First-principles data

Calculations on a complex of F substituting for O and Al substituting for Y in bixbyite yttrium(III) oxide (charge -1, on the Y site with 6 O at 2.25 to 2.33 Å, atom: F with 3 Y at 2.26 to 2.38 Å and 2 O at 2.82 to 2.83 Å, part of the defect) with r2SCAN yield a ground-state Bader charge of F of -0.85 e.
With r2SCAN on r2SCAN+rVV10 geometries, we obtain for an F atom (bonded to Ga of the surface; F-surface Ga 1.78 Å) of reacted NF3 (split into N2 (with N from the slab, on Ga) and 3 × F (on Ga)) on bare GaN(10-10) (coverage 1.01 per nm²) (remark: other products may be lower) a Bader charge on F in the ground state of -0.75 e, a Bader charge of F with the core hole (hole charge included) of 0.01 e and an adsorbate Bader electron gain in the core-hole state (overstates charge transfer) of 0.27.
Calculations on an F atom (bonded to 2 Hf of the surface) of reacted F2 (split into 2 × F (on Hf)) on fluorinated (001) surface of monoclinic HfO2 with a bridging F coverage of 7.6 nm⁻² (at a coverage of 0.95/nm²) with r2SCAN on r2SCAN+rVV10 geometries (remark: one of several forms of this termination; the surface is metastable, as it has a lower form; other products may be lower) yield a Bader charge on F in the ground state of -0.73 e, a Bader charge of F with the core hole (hole charge included) of 0.01 e and an adsorbate Bader electron gain in the core-hole state (overstates charge transfer) of 0.26.
Calculations on Al on Ti's site next to F on O's site in tetragonal SrTiO3 (I4/mcm) (charge 0, on the O site with 2 Ti at 1.96 Å and 4 Sr at 2.76 Å, atom: F with 1 Al at 1.95 Å, 1 Ti at 2.21 Å and 4 Sr at 2.71 to 2.84 Å, part of the defect) with r2SCAN yield a ground-state Bader charge of F of -0.89 e.
With r2SCAN on r2SCAN+rVV10 geometries, we obtain for an F atom (bonded to Ti, and to Al of the surface; one of 3 alike) of intact adsorbed TiF4 on Al2O3(0001) (α phase, clean surface) (at a coverage of 0.73/nm²) (remark: partly dissociated, with a bond stretched by over 18%) a Bader charge on F in the ground state of -0.79 e, a Bader charge of F with the core hole (hole charge included) of -0.02 e and an adsorbate Bader electron gain in the core-hole state (overstates charge transfer) of 0.25.
With r2SCAN on r2SCAN+rVV10 geometries, we obtain for an F atom (bonded to Zn of the surface; accepting an H bond from O) of reacted NF3 (split into NO (with O from the slab, on O) and 3 × F (on Zn)) on (0001)-oriented wurtzite-phase ZnO, surface-hydroxylated to 5.6 bridging OH groups/nm² (at a coverage of 0.92/nm²) (remark: the slab has an unscreened polarization field; other products may be lower) a Bader charge on F in the ground state of -0.79 e, a Bader charge of F with the core hole (hole charge included) of -0.04 e and an adsorbate Bader electron gain in the core-hole state (overstates charge transfer) of 0.20.
With r2SCAN, we obtain for F migration by the interstitial mechanism in NbB2 (P6/mmm) (at the highest saddle for diffusion in three dimensions, F next to 2 B) (remark: the real crystal is probably full of vacancies, unlike this ideal one) a partial charge on fluorine from Bader analysis of -1.04 e and a QTAIM atomic basin volume of F of 7.6 Å^3.
With r2SCAN, we obtain for one additional F atom incorporated in an amorphous Ir45Ta55 matrix (single cell, lowest-energy site, Ta neighbors at 2.12, 2.13, 2.15 and 2.67 Å) (remark: a learned potential made the glass) an AIM charge of F of -0.82 e, a F partial volume (approx.) of 5.9 Å^3 and a maximum host-atom displacement (Ta atom) of 0.32 Å.
With r2SCAN, we obtain for a complex of Ti substituting for Si and F substituting for C in 4H-carborundum (P6_3mc) (4H polytype, charge -1, on the C site with 4 Si at 1.89 Å and the Si site with 4 C at 1.89 to 1.90 Å, atom: F with 1 Si at 1.60 Å and 1 Ti at 2.04 Å, part of the defect) a ground-state Bader charge of F of -0.92 e.